Mo (molybdenum) (Im$\bar{3}$m), cleavage along a (100) plane doped with Hf at Mo sites, 1 Hf per 4 primitive in-plane unit cells (planar density 2.52 × 10¹⁴ cm⁻²), electrically neutral cell, fracture plane between layers initially 1.58 Å apart by r2SCAN+rVV10 on r2SCAN geometries (remark: not checked against measurements; r2SCAN probably overstates the clean faces' magnetism) -> ideal work of separation to form two relaxed surfaces 7.22 J m-2
FePd (iron palladium) (P4/mmm), cleavage along the (001) plane, CuAu-type (L1_0), complementary Fe and Pd terminations, layers 1.86 Å apart before cleavage by r2SCAN on rescaled PBEsol geometries (remark: not checked against measurements) -> relaxed work of separation W$_{sep}$ in the 1×1 surface cell (both surfaces combined) 4.12 J m-2, unrelaxed cleavage energy (total for both faces) 4.17 J m-2, ideal cleavage strength (rigid separation, estimated at the opening where the PBEsol stress peaks) 27.3 GPa
ScN (scandium(III) nitride) (Fm$\bar{3}$m), cleavage along the (110) plane, both surfaces Sc–N terminated, initial interplanar distance 1.59 Å at the cleavage plane by r2SCAN (remark: not checked against measurements) -> relaxed work of separation W$_{sep}$ in the 1×1 surface cell (both surfaces combined) 5.91 J m-2, unrelaxed cleavage energy (total for both faces) 6.68 J m-2, σ$_{max}$ of the rigid traction–separation curve 42.0 GPa, separation δ at maximum traction 0.6 Å, rigid separation energy per cut bond 1.49 eV
Nb (Im-3m), cleavage on the (111) plane, cut between atomic planes 0.95 Å apart by r2SCAN+rVV10 on r2SCAN geometries (remark: not checked against measurements; r2SCAN probably overstates the clean faces' magnetism) -> relaxed work of separation W$_{sep}$ in the 1×1 surface cell (both surfaces combined) 5.56 J m-2, unrelaxed cleavage energy (total for both faces) 6.14 J m-2, ideal cleavage strength (rigid separation, estimated at the opening where the r2SCAN stress peaks) 31.4 GPa
Rh (elemental rhodium) (Fm$\bar{3}$m), cleavage along a (111) plane doped with W at Rh sites, 1 W per 4 primitive in-plane unit cells (planar density 4.0 × 10¹⁴ cm⁻²), electrically neutral cell, fracture plane between layers initially 2.19 Å apart by PBEsol on rescaled r2SCAN geometries (remark: not checked against measurements; may be of another magnetic state) -> ideal work of separation to form two relaxed surfaces 5.25 J m-2
Re (rhenium) (P6$_3$/mmc), cleavage along the (10$\bar{1}$0) plane, cut across the 1.59 Å interlayer gap by r2SCAN+rVV10 on r2SCAN geometries (remark: not checked against measurements; in r2SCAN the structure is unstable, or nearly so, even before it's strained) -> relaxed work of separation W$_{sep}$ in the 1×1 surface cell (both surfaces combined) 7.06 J m-2, unrelaxed cleavage energy (total for both faces) 7.34 J m-2, ideal cleavage strength (rigid separation, estimated at the opening where the r2SCAN stress peaks) 44.2 GPa
TiO2 (I41/amd), cleavage on the (101) plane, anatase structure, cut between atomic planes 1.18 Å apart, with O outermost on both sides by HSE06 on r2SCAN geometries (remark: not checked against measurements; may depend on the slab's thickness) -> relaxed work of separation W$_{sep}$ in the 1×1 surface cell (both surfaces combined) 1.237 J m-2
Ru (elemental ruthenium) (P6$_3$/mmc), cleavage along a (0001) plane doped with Zr at Ru sites, 1 Zr per 4 primitive in-plane unit cells (planar density 3.95 × 10¹⁴ cm⁻²), electrically neutral cell, fracture plane between layers initially 2.13 Å apart by RPBE on rescaled r2SCAN geometries (remark: not checked against measurements) -> ideal work of separation to form two relaxed surfaces 4.35 J m-2